According to PBE0-D3(BJ), the gas-phase reaction BiH3 + NH3 → BiH2(NH2) + H2 has a transition-state imaginary wavenumber (magnitude) of 1395 1/cm, a N···H separation in the TS structure for the bond undergoing scission of 1.215 Å, a Bi···H separation in the TS structure for the bond undergoing scission of 2.393 Å, a d(H-H) of the forming bond in the transition state of 1.128 Å and a r‡(Bi···N), forming of 2.276 Å. According to PBE0-D3(BJ), the gas-phase reaction BHF2 → BF + HF has a ν_imag of the transition state (magnitude) of 1306 1/cm, a TS B···F distance (bond cleavage) of 1.854 Å, a TS B···H distance (bond cleavage) of 1.356 Å and a d(F–H) at the transition state for the incipient bond of 1.162 Å. According to ωB97M-V, the gas-phase reaction Ge(OEt)2 → GeH(OEt) + MeCHO has a transition-state imaginary wavenumber (magnitude) of 323 1/cm, a C···H separation in the TS structure for the bond undergoing scission of 1.899 Å, a Ge···O separation in the TS structure for the bond undergoing scission of 2.118 Å and a r‡(Ge···H), forming of 1.648 Å. At the PBE0-D3(BJ) level, the gas-phase reaction ZnMe(nBu) → ZnHMe + C4H8 (C4H8: 1-butene) shows a transition-state imaginary wavenumber (magnitude) of 735 1/cm, a C···H separation in the TS structure for the bond undergoing scission of 1.674 Å, a Zn···C separation in the TS structure for the bond undergoing scission of 2.093 Å and a r‡(Zn···H), forming of 1.667 Å. According to PBE0-D3(BJ), the gas-phase reaction Hf(iBu)Cl3 → HfHCl3 + Me2C=CH2 has a transition-state imaginary wavenumber (magnitude) of 245 1/cm, a C···H separation in the TS structure for the bond undergoing scission of 1.803 Å, a Hf···C separation in the TS structure for the bond undergoing scission of 2.430 Å and a r‡(Hf···H), forming of 1.837 Å. According to ωB97M-V, the gas-phase reaction BiI3 + H2O → BiI2(OH) + HI has a transition-state imaginary wavenumber (magnitude) of 484 1/cm, an O···H separation in the TS structure for the bond undergoing scission of 1.460 Å, a Bi···I separation in the TS structure for the bond undergoing scission of 3.562 Å, a r‡(I···H), forming of 1.738 Å and a r‡(Bi···O), forming of 2.117 Å. According to PBE0-D3(BJ), the gas-phase reaction TiCpEt3 → TiCpHEt2 + C2H4 has a transition-state imaginary wavenumber (magnitude) of 84 1/cm, a C···H separation in the TS structure for the bond undergoing scission of 2.490 Å, a Ti···C separation in the TS structure for the bond undergoing scission of 3.280 Å and a r‡(Ti···H), forming of 1.722 Å. According to PBE0-D3(BJ), the gas-phase reaction SiF2(CH3)2 → SiF(CH2)(CH3) + HF has a ν_imag of the transition state (magnitude) of 236 1/cm, a TS C···H distance (bond cleavage) of 1.799 Å, a TS Si···F distance (bond cleavage) of 2.314 Å and a d(F–H) at the transition state for the incipient bond of 1.004 Å.